Calculations on the reaction Cl* + H* → HCl(g) (recombinative desorption; both atoms leave one Ge atom) with both atoms from the first of two neighbouring top atoms that aren't dimerised (GeH-Cl and GeH-H) on otherwise H-covered Ge(001)-2×1, strained by −1.5% in its plane (2.48 nm² cell) with ωB97M-V//r2SCAN+rVV10 with a CCSD(T) cluster correction (remark: not checked against measurements) yield a reaction energy (to the separated products) of 1.59 eV, a reaction energy (to the adsorbed products, before desorption) of 1.44 eV and a desorption energy of the gaseous product of 0.15 eV.
With HSE06 on r2SCAN geometries, we obtain for a Zn atom (bonded to 4 O; 3.62 Å from the defect) at an O vacancy holding one H (charge +1; as H on metal; the missing O was bonded to 2 Ga and 1 Zn; nearest metals Ga at 1.8 Å, Zn at 2.3 Å, Ga at 2.3 Å, Zn at 3.1 Å and Ga at 3.1 Å) in amorphous oxide with a metal composition of In:Ga:Zn = 1:3:6 (remark: such values missed their lab check; a learned potential made the glass; the sign means little, as η is near 1) a quadrupole coupling C_Q of ⁶⁷Zn of 18.9 MHz.